{"formula": "MgCdSSe", "sg": "P3m1", "xc": "PBEsol", "lowest optical phonon at the zone centre (negative if imaginary) [cm⁻¹]": 56.65, "mean lattice thermal conductivity at 300 K [W/(m K)]": 8.117, "lattice thermal conductivity across the c axis at 300 K [W/(m K)]": 9.055, "lattice thermal conductivity along the c axis at 300 K [W/(m K)]": 6.240, "mean lattice thermal conductivity at 300 K with a single isotope of each element [W/(m K)]": 8.348}